Computed values

crystal; space group; system; functional; compression modulus [GPa]
Mo4W5; P-3m1; at the lattice parameters of Ta4W5; PET-OMAD-S (machine-learned potential); 226
Sc4AlSeS2; P2/m; -; SevenNet-l3i5 (machine-learned potential); 81
H5AsCl2; Imm2; -; SevenNet-l3i5+D3(BJ) (machine-learned potential); 10
BeHg3S4; P-43m; -; MACE-MPA-0 (machine-learned potential); 57